Computed values

harmonic transition-state theory on RPBE//rev-vdW-DF2 predicts that Mo(NH3)P(PF3)3* decomposition to Mo(NH3)(PF3)3* + P* over Mo/N-terminated β-Mo2N(001) (remark: the barrier may be too low, as DFT didn't follow the whole path) has a log10 of the forward rate constant in s⁻¹ (200 °C) of 7.4, a log10 of the forward rate constant in s⁻¹ (300 °C) of 8.2, a log10 of the forward rate constant in s⁻¹ (400 °C) of 8.8 and a log10 of the backward rate constant in s⁻¹ (300 °C, per site at unit coverages) of 4.2.
HSE06 on r²SCAN+rVV10 geometries gives Gd-doped polar orthorhombic Hf0.5Zr0.5O2 (Pca2₁) with Gd on 12.5% of cation sites and charge-compensating vacancies on 3.12% of O sites (on a (001) polar-phase template at +2% epitaxial strain, in its own energetically favored orientation, one Hf14Zr14Gd4O62 quasirandom configuration) (remark: not checked against measurements) an energy relative to the polar Pca21 film of -14.1 meV per formula unit.
r²SCAN+rVV10 on r²SCAN geometries predicts that one impact of a neutral 50 eV Ar atom on fluorinated monoclinic HfO2(-111), with 18.3 F per nm², after 4.6 exchanges per nm² of O for 2 F (incident along the normal, aimed at a point 0.1 Å from the highest Hf atom, on a line that passes 1.35 Å from F 1.2 Å above the top and 1.67 Å from F 1.0 Å above the top, slab at 0 K) (remark: not checked against measurements; a longer run might end differently; one trajectory, not a mean) has a lasting energy change (of the relaxed slab and whatever left it, at rest, over the untouched slab and the free projectile) of 3.19 eV.
rev-vdW-DF2 with HSE06 band edges gives interstitial Ag in 1T-HfS2 in P-3m1 (with the pure elements as reservoirs) (remark: a lower state may be missing; not checked against measurements) a formation energy with Fermi level in mid gap of 0.09 eV and a most stable charge with Fermi level in mid gap of 1 e.
DFT (r2SCAN) gives an extra Zr atom in amorphous ZrB2 (relaxed from the largest voids, mean over sites) (remark: this method missed its lab check; a learned potential made the glass; the glass settled further at some sites; single hops understate the barrier to diffusion) a barrier of the easiest single hop of 2.50 eV and a solution energy at the easiest hop's saddle (against bulk Zr) of 3.07 eV.
DFT-PBEsol predicts that tetragonal (P42/nmc) HfO2 with N on 1.56% and H on 1.56% of the anion sites (Hf32O62NH supercell, cell shape and volume relaxed to zero stress) (remark: not checked against measurements) has a mean optical permittivity of 5.27.
RPBE//rev-vdW-DF2 predicts that CH3CH2OH(a) → CH3CHOH(a) + H(a) on Ru(0001) precovered with 1.3 hexafluoroacetylacetonato ligands/nm² (1.59 nm² cell, hfac: hexafluoroacetylacetonate) has an activation barrier from the adsorbed reactant of 1.04 eV and a reverse activation barrier from the separately adsorbed products of 0.72 eV.
r²SCAN+rVV10 gives F-substituted anatase TiO2(001), with 7.0 O/nm² of the initially bare surface replaced by 2 F per O (1.28 nm² supercell) (remark: the starting surface has a lower form) a number of broken back bonds in the cell of 0.
ωB97M-V/SMD//B3LYP-D4 gives the GeH(OH)2-GeH3/H2O etch reaction (germanium cluster model, Ge-Ge bond breaking, H3PO4-assisted, aqueous) (3 extra explicit H2O, [etchant] = 1 M, direct route, no adduct) (remark: this method missed its lab check; the change with temperature is unreliable; ωB97M-V's barriers for Ge and SiGe are far above those from measured etch rates) a Gibbs energy barrier at 80 °C (largest rise from the reactants or any minimum reached first) of 163.7 kJ/mol, a log10 of the Eyring rate per bond in s⁻¹ (80 °C, 1 mol/L of etchant) of -11.3, a Gibbs energy barrier at 160 °C (largest rise from the reactants or any minimum reached first) of 180.4 kJ/mol and a log10 of the Eyring rate per bond in s⁻¹ (160 °C, 1 mol/L of etchant) of -8.8.
r²SCAN+rVV10 predicts that the band of the Si-O stretch of OH bonded to Ru and Si (one mode per cell) at the reacting site before the step O-H* + O-Ru(EtCp)* → (O)2Ru* + EtCpH (earlier: Ru(EtCp)(dmpd) binds at O-H and loses dmpd as Hdmpd; dmpd = 2,4-dimethylpentadienyl) on amorphous SiO2 with 4.1 OH per nm² (1.5 nm² cell) (remark: not checked against measurements; one small patch, and a learned potential made the glass) has an infrared intensity (per cell, field normal to the surface) of 1.4 km/mol.
r²SCAN+rVV10 gives the (C_S)_2 complex on adjacent sites across the thickness of a free-standing 2H-WS2 single layer (remark: not checked against measurements) a binding energy (positive if they attract) (between neutral defects) of 0.51 eV.
r²SCAN-D4/SMD//B3LYP-D4 predicts that the oxidation of the silicon–hydrogen bond of SiF3-H with H2SO5 in aqueous medium (multi-step oxidation pathway, 3 extra explicit waters, 1 mol L⁻¹ pre-associated etchant) (remark: this method missed its lab check) has a Gibbs energy barrier at 25 °C (largest rise from the reactants or any minimum reached first) of 50.1 kJ/mol and a log10 of the Eyring rate per bond in s⁻¹ (25 °C, 1 mol/L of preassociated etchant) of 4.0.
RPBE//rev-vdW-DF2 predicts that the reaction Rh(acac)(cod)* → Rh(cod)* + acac* on Rh(111) precovered with 11.4 Al per nm² (1.57 nm² cell, acac: acetylacetonate, cod: 1,5-cyclooctadiene) (remark: a bond is so stretched that an adsorbate may be little more than its pieces; the layer has a lower arrangement that the search missed; the search may have missed a lower arrangement of the layer; the top lies below the separated reactants or products) has an activation barrier from the adsorbed reactant of -0.01 eV.
hybrid DFT (HSE06) predicts that the vacancy–N complex (Va_Mg–N_O) in periclase (MgO) (charge 0, spin 1/2, about Cs symmetry, nucleus: N with 1 O at 1.42 Å and 3 Mg at 2.10 to 2.21 Å, part of the defect and with the most spin) (remark: this charge is never the stable one) has a principal ¹⁴N hyperfine value (smallest in size) of -2.20 MHz, a principal ¹⁴N hyperfine value (middle in size) of -3.69 MHz, a principal ¹⁴N hyperfine value (largest in size) of 103 MHz and a core-polarization part of the isotropic ¹⁴N hyperfine coupling of -34.5 MHz.
hybrid DFT (HSE06) gives the Ge–Ge complex (Ge_Al–Ge_Al) in corundum (Al2O3) (charge -1, spin 1/2, about C1 symmetry, nucleus: Ge with 6 O at 1.90 to 2.14 Å, part of the defect and with the most spin) (remark: this charge is never the stable one) a quadrupole coupling eQVzz/h of ⁷³Ge of 35.8 MHz, a field-gradient asymmetry η of 0.21, a net spin on the atom (in its Voronoi cell) of 0.404 electrons, a net s spin on the atom (in its PAW sphere) of 0.399 electrons, a net p spin on the atom (in its PAW sphere) of 0.022 electrons and a net d spin on the atom (in its PAW sphere) of -0.001 electrons.
r²SCAN with a full core hole gives an O atom (neighbours Ga at 1.82 Å (which has 4 O), In at 2.23 Å (5 O), In at 2.24 Å (5 O)) in amorphous InGaO_x (In/Ga = 3/1) (melt-quench model no. 3, without defects, 1 eV smearing, energy calibration from the experimental ZnO peak position) (remark: such values missed their lab check; a learned potential made the glass) an onset of the O K-edge absorption (where the cross-section reaches 0.25 Mb) of 531.57 eV, a centroid of the O K-edge absorption (over 528 to 548 eV) of 538.06 eV, a peak energy of the O K-edge absorption (1st of 3 peaks) of 534.0 eV, a peak energy of the O K-edge absorption (2nd of 3 peaks) of 536.9 eV and a peak energy of the O K-edge absorption (3rd of 3 peaks) of 542.4 eV.
DFT (LDA) gives Zn/Sb co-substituted rutile TiO2 (4 Zn and 8 Sb per 12 f.u., each replacing one Ti) (lowest-energy arrangement found, stress-free, space group P42/mnm, axes of the ideal rutile cell with a ≤ b, single domain at 0 K, clamped strain) (remark: the same calculation in r2SCAN+rVV10 missed its lab check; undoped rutile TiO2 comes out much too soft) a permittivity between fields of ±1 MV/cm (along b) of 13.6, a polarization induced by 1 MV/cm (along b) of 1.11 μC/cm² and an energy density stored at 1 MV/cm (along b) of 0.56 J/cm³.
r²SCAN+rVV10 gives Ag substituting for Mo in free-standing monolayer 2H-MoSe2 (remark: such values missed their lab check) a transition level above valence band (+1/0) of 0.13 eV, a transition level below conduction band (+1/0) of 1.44 eV, a transition level relative to the vacuum level (+1/0) of -5.45 eV, a transition level above valence band (0/-1) of 1.11 eV, a transition level below conduction band (0/-1) of 0.46 eV and a transition level relative to the vacuum level (0/-1) of -4.47 eV.
optB86b-vdW on r²SCAN geometries gives Co migration by the vacancy mechanism in IrO2 in P42/mnm (on Ir's site, paired with a vacancy of Ir, rich limits set by the pure elements or spontaneous vacancies, ignoring other compounds) (remark: the same calculation in r2SCAN missed its lab check; a lower path may be missing; diffusion in real samples may be far faster) an activation energy of diffusion with equilibrium vacancies (Ir-rich) of 7.15 eV and an activation energy of diffusion with equilibrium vacancies (O-rich) of 4.31 eV.
DFT (r2SCAN) gives an O atom (bonded to 2 Ga and 1 Zn; 2.96 Å from the defect) at an O vacancy (charge 0; the missing O was bonded to 2 Ga and 1 Zn; nearest metals Zn at 1.4 Å, Ga at 1.7 Å, Ga at 3.0 Å, Ga at 3.1 Å and Ga at 3.4 Å) in amorphous Ga-Zn oxide (Ga:Zn = 1:1) (remark: such values missed their lab check; a learned potential made the glass) a quadrupole coupling C_Q of ¹⁷O of 5.82 MHz and a field-gradient asymmetry η of 0.62.
r²SCAN+rVV10 on rescaled rev-vdW-DF2 geometries gives a subsurface F interstitial in RhAl(110) (Al/Rh termination) (8 F* per cell, areal density 10.6 nm⁻², weakest-binding one moved to its minimum-energy site 2.15–4.3 Å under the surface, other F* staying adsorbed) (remark: the same calculation in rev-vdW-DF2 missed its lab check on pure metals; the layer reconstructs the surface, and other reconstructions may be lower; metastable, as a structure with a displaced host atom lies over 1 eV lower; reference state: metastable, as a structure with another adatom moved lies lower) an energy relative to F on the surface of 4.48 eV.
PBEsol ΔSCF on r²SCAN geometries predicts that the W–Al complex (W_Hf–Al_Zr) in HfZrO4 in #7 (polar orthorhombic phase, Hf and Zr in alternate (001) planes, charge +1, atom: Al with 6 O at 1.90 to 2.10 Å, part of the defect) (remark: such values missed their lab check, which had only other elements) has a core-level Al 2p binding-energy shift (relative to Al on Hf's site at charge -1) of 0.10 eV.
DFT (r2SCAN) gives an O atom (bonded to 2 In and 2 Zn; 3.76 Å from the defect) at an O vacancy with one H 3.2 Å away (charge -1; as H on metal; the missing O was bonded to 1 In, 1 Ga and 2 Zn; the metals nearest to the vacant site are Ga at 1.5 Å, In at 1.9 Å, Zn at 2.2 Å, In at 3.0 Å and In at 3.6 Å) in amorphous In-Ga-Zn oxide (In:Ga:Zn = 2:1:2) (remark: not checked against measurements; a learned potential made the glass; metals trap two of the electrons, and in HSE06 such forms are almost never as stable as charge +1; without the cell's charged background, about 0.2 eV higher per unit of positive charge; with the core hole its sign may differ) an initial-state O 1s binding-energy shift (relative to its element's mean in the defect-free film) of 0.01 eV and an initial-state O 1s binding-energy shift (relative to the same atom without the defect) of -0.11 eV.
hybrid DFT (HSE06) predicts that an O vacancy plus 2 F near the a-SiO2/a-InGaZnO4 heterointerface, model 2 (in the amorphous InGaZnO4, 1.3 Å away from interface 2) (remark: one site in one model; a lower structure may be missing; not checked against measurements) has a binding energy (positive if bound) relative to 2 separate atoms of interstitial F 7.0 Å into the amorphous InGaZnO4 (Fermi level at the VBM of amorphous InGaZnO4) of 2.50 eV.